DFT results

Compound  Symmetry  Case  Functional  Remark  Result
reaction Ni(iPr-dad)2(g) + 10/3 (CH3)2NNH2(g) → Ni(s) + 32/3 CH3NCH2(g) + 4/3 CH4(g)  -  iPr-dad: 1,4-diisopropyl-1,4-diazabutadiene  ωB97M(2) with measured sublimation enthalpies  the same calculation in ωB97M-V missed its lab check  reaction enthalpy ΔH at T = 298 K 5.33 eV
fluorinated β-Ga2O3(010), with 11.6 F per nm²  -  ligand transfer F* + SiH2Cl2 → Cl* + SiH2FCl, which hands Cl to a top Ga atom (originally bonded to 3 F and 2 O), 1.37 nm² cell  RPBE//r2SCAN+rVV10  not checked against measurements; the ligand ends on another atom; the surface is metastable, as it has a lower form  E<sub>rxn</sub>, isolated reactants to isolated products -0.58 eV; product desorption energy -0.61 eV
amorphous oxide with a metal composition of In:Ga:Zn = 1:3:2  -  O atom (bonded to 2 Ga and 1 Zn; 3.64 Å from the defect) at interstitial H (charge -1; as H on metal; nearest metals Zn at 1.7 Å, Zn at 1.7 Å, Ga at 2.6 Å, Ga at 3.0 Å and Zn at 3.6 Å)  HSE06 on r2SCAN geometries  such values missed their lab check; a learned potential made the glass; usually not the lowest form at this charge  NQCC C_Q for ¹⁷O 5.13 MHz
the aqueous cleavage of the Si-Ge bond of Si(OH)3-Ge(GeH3)3 (a cluster model of SiGe) by OH⁻  -  3 further explicit waters, etchant at 1 mol/L, associative path  r2SCAN-D4/SMD//B3LYP-D4  this method missed its lab check  Gibbs free energy of the reactant complex relative to the separated reactants at 25 °C -23.6 kJ mol⁻¹; relative Gibbs energy of TS1 (Si-O formation, 25 °C, separated reactants taken as zero) 32.3 kJ mol⁻¹; Gibbs energy change from the separated reactants to the first intermediate (adduct) at 25 °C -2.6 kJ mol⁻¹; free energy of intermediate 2, with the bond cleaved and a new group on the centre, relative to the isolated reactants at 25 °C -66.8 kJ mol⁻¹; Gibbs free energy of TS3 (H transfer) relative to the separated reactants at 25 °C -51.7 kJ mol⁻¹; Gibbs free energy of the product complex relative to the separated reactants at 25 °C -99.3 kJ mol⁻¹
θ-Al2O3  C2/m  N on O's site next to interstitial H, charge -1, spin 1/2, on the O site with 3 Al at a mean 1.83 Å, about Cs symmetry, nucleus: N with 1 H at 1.09 Å and 3 Al at 1.80 to 1.91 Å, part of the defect, 1.09 Å from the atom with the most spin  HSE06 hybrid DFT  this charge is never the stable one  isotropic part of the nitrogen-14 hyperfine tensor 51.1 MHz; nitrogen-14 anisotropic hyperfine parameter (A∥ − a)/2 6.46 MHz; ¹⁴N quadrupole coupling constant e²qQ/h 1.70 MHz; EFG asymmetry (V<sub>xx</sub> − V<sub>yy</sub>)/V<sub>zz</sub> 0.07; Voronoi atomic spin population ρ 0.125 electrons; s contribution to the site's PAW-sphere spin magnetisation 0.017 electrons
α-AlF3(01-12) at its sixfold site  -  reaction Al* + 3 F* + pyridine(g) → Al vacancy + AlF3(py)(g) (py = pyridine) at a top Al atom (originally bonded to 6 F), 1.92 nm² cell  rev-vdW-DF2//r2SCAN+rVV10  not checked against measurements  overall reaction energy per atom removed 2.98 eV
amorphous SiO<sub>2</sub> (low density)  -  reaction Si-O + H2 → Si-H + H-O of one molecule with one Si-O bond, single 1.62 Å bond picked for low TS energy, attacked Si 4-fold coordinated by O, leaving O 2-fold coordinated by Si, bond angle at that O 129°  transition-state theory on r2SCAN+rVV10  not checked against measurements; the glass is a bond-switching model; no tunnelling or back reaction  log10 of the pre-exponential factor in s⁻¹ at 25 °C, including the zero-point contribution 8.7; intrinsic rate constant at 400 °C with the molecule in place at the bond (log10 of the value in s⁻¹) -7.3; log10 per-bond rate (s⁻¹, equilibrated with 1 bar of gas, 400 °C) -9.3; log10 of the pre-exponential factor in s⁻¹ at 400 °C, including the zero-point contribution 8.7; intrinsic rate constant at 900 °C with the molecule in place at the bond (log10 of the value in s⁻¹) -0.6; log10 per-bond rate (s⁻¹, equilibrated with 1 bar of gas, 900 °C) -2.5
SiO<sub>2</sub>-on-silicon system with (110) substrate orientation  -  O atom (bonded to 2 Si at 1.64 to 1.67 Å with an angle of 141°; 2.6 Å from the defect's centre; 0.4 Å into the Si from the interface) at a Si vacancy (charge -1; spin moment 1 μB; 2.9 Å into the Si from the interface) in a stack  r2SCAN ΔSCF on HSE06 geometries  atoms' shifts narrowly missed their lab check; one small model of the interface; the mean of any spin-split line; includes this model's interface dipole  O 1s core-level shift with respect to the mean binding energy in the interior of a-SiO<sub>2</sub> without the defect -1.37 eV
N diffusion along the Σ11 [1-10] symmetric tilt boundary with a (113) boundary plane in fcc Au  -  -  r2SCAN meta-GGA  this method missed its lab check  Q along [1-10] (formation + migration) 0.67 eV; Q along [33-2] (formation + migration) 0.78 eV; activation energy difference relative to bulk diffusion, along the easiest direction -0.06 eV; Q<sub>gb</sub>,min − Q<sub>bulk</sub> + E<sub>seg</sub> -0.41 eV
amorphous TiSi<sub>2</sub>O<sub>6</sub> network  -  one CO2 molecule, at one cell's bottleneck, in a ring of 1 Ti, 7 Si and 8 O atoms, centred 1.98 Å from the nearest atom of the undisturbed glass, closest contact C to O 2.42 Å  r2SCAN on r2SCAN+rVV10 geometries  not checked against measurements; a learned potential made the glass; for the intact gas, which may also react with the glass  permeation barrier (highest point on the lowest-barrier path through the glass, relative to the free gas) 1.34 eV; percolation barrier for diffusion through the glass, measured from the deepest site 1.46 eV
amorphous InGaO_x (In/Ga = 1/1)  -  O atom (bonded to 1 In and 2 Ga; 3.24 Å from the defect) at interstitial H (charge -1; as H on metal; nearest metals Ga at 1.5 Å, In at 2.3 Å, Ga at 3.2 Å, In at 3.3 Å and Ga at 3.3 Å)  LAK on r2SCAN geometries  such values missed their lab check; a learned potential made the glass; usually not the lowest form at this charge  NQCC C_Q for ¹⁷O 5.51 MHz
O vacancy with added 2 F near the interface of SiO2 on the polar faces of 4H-SiC  -  0.7 Å deep in amorphous SiO<sub>2</sub> measured from interface 2, SiO<sub>2</sub> on the (000-1) C face of 4H-SiC  HISS  one site in one model; its depth differs with its charge; the same calculation in HSE06 missed its lab check  thermodynamic transition level ε(0/-2) relative to the 4H-SiC valence band maximum 2.97 eV